## spinel ZnGa2O4 (Fd-3m)
r²SCAN results
formation energy: -2.00 eV/atom

## MoRhP (Pnma), compare: mixture
LDA against the same mixture relaxed again results
energy in LDA above the mixture of its competing phases: -22 meV per atom

## Sr5Bi3N (I4/mcm), (100) surface plane
r2SCAN+rVV10 results
semilocal ionisation energy: 2.99 eV
semilocal electron affinity: 2.23 eV

## Ca3MgGe2O8 (P21/c)
r²SCAN results
net magnetic moment: 0.00 μB/atom